Calculated properties

PdGa5 on 4H-SiC(0001) was studied in r2SCAN meta-GGA, where its interface energy equals 1.40 J/m².

Within r2SCAN meta-GGA, a ditungsten boride contact on 3C-SiC(110) is found to have an interface energy of 2.94 J/m².

a ZrGa2 contact on SiGe(001) was studied in r2SCAN meta-GGA, where its interface energy equals 0.54 J/m².

Within r2SCAN meta-GGA, an Au5Sn contact on β-Ga2O3(-201) is found to have an interface energy of 0.72 J/m².

Within r2SCAN meta-GGA, an AgZn contact on β-Ga2O3(001) is found to have an interface energy of 0.95 J/m².

a nickel arsenide contact on aluminum antimonide (001) was studied in r2SCAN meta-GGA, where its interface energy equals 0.67 J/m².

Within r2SCAN meta-GGA, PdSb2 on SiGe(110) is found to have an interface energy of 0.61 J/m².

Within r2SCAN meta-GGA, NbGa3 on Si(110) is found to have an interface energy of 1.10 J/m².

Within r2SCAN meta-GGA, Ag on Ge(110) is found to have an interface energy of 0.83 J/m².

Within r2SCAN meta-GGA, PtCoO2 on ZnO(000-1) is found to have an interface energy of -0.14 J/m².

a V3Ge contact on AlGaAs2(001) was studied in r2SCAN meta-GGA, where its interface energy equals 0.63 J/m².

a platinum silicide contact on silicon(001), with Li segregation was studied in r2SCAN meta-GGA, where its interface energy equals 0.49 J/m².

a Rh2Sb contact on silicon(001) was studied in r2SCAN meta-GGA, where its interface energy equals -0.63 J/m².

a HfGe contact on 3C-SiC(001) was studied in r2SCAN meta-GGA, where its interface energy equals 1.90 J/m².

Within r2SCAN meta-GGA, a BeCu contact on 4H-SiC(0001) is found to have an interface energy of 2.05 J/m².

Within r2SCAN meta-GGA, a TaNi3 contact on zinc selenide (001) is found to have an interface energy of 1.34 J/m².